First-principles data

methylated amorphous SiO2 as a model for SiOCH, with 2.8 Si–CH3 nm⁻² and 1.4 OH nm⁻², reaction O-H* + GeCl4 → O-GeCl3* + HCl, cell footprint 1.45 nm², gas pressure set to 10 Pa by transition-state theory on r²SCAN+rVV10 (remark: this method missed its lab check on sticking probabilities; one patch of a glass that a learned potential made; the slab may have a lower form) => Arrhenius activation energy for reaction from the adsorbed state (250 °C) 0.97 eV, log10 of the frequency factor for reaction of the adsorbed molecule in s⁻¹ at 250 °C 11.3, log10 of the first-order rate constant for reaction of the adsorbed species, in s⁻¹, at 250 °C 2.0, base-10 logarithm of the reverse rate coefficient in s⁻¹ at 250 °C 3.2, log10 of the reaction probability per surface collision at 250 °C -10.3
amorphous Si3N4 with 4.3 NH2 and 4.3 NH per 100 Å² of surface, reaction [C5H7O2]* + TiCl4 → Cl* + [C5H7O2]TiCl3 at a full inhibitor layer of acetylacetone (enol) (bound by Hacac + NH2* → C5H7O2* + NH3; 3.4 per nm²), cell footprint 1.16 nm², gas pressure set to 10 Pa by transition-state theory on r²SCAN+rVV10 (remark: not checked against measurements; a higher saddle may lie on the way; its edge-sharing tetrahedra may be unusually reactive; one patch of a glass that a learned potential made; the slab has a lower form; with estimated vibrations) => Arrhenius activation energy for reaction from the adsorbed state (250 °C) 3.56 eV, log10 of the frequency factor for reaction of the adsorbed molecule in s⁻¹ at 250 °C 13.1, log10 of the first-order rate constant for reaction of the adsorbed species, in s⁻¹, at 250 °C -21.2, base-10 logarithm of the reverse rate coefficient in s⁻¹ at 250 °C -22.8, log10 of the reaction probability per surface collision at 250 °C -29.0